Simulation summary

## Mo(110) (clean surface), surface Mo atom (bonded to 10 Mo, and to O of the adsorbate; level with the adsorbate-free surface's top heavy atom; one of 2 alike) beside intact adsorbed hexafluoroacetylacetone (enol), coverage 0.89 per nm²
r2SCAN on r2SCAN+rVV10 geometries results
Bader charge on Mo in the ground state: 0.07 e
final-state Bader charge of Mo, including the core-hole charge: -0.35 e
range (max − min) of Mo 3d5/2 shifts over like atoms in the initial-state approximation: 0.13 eV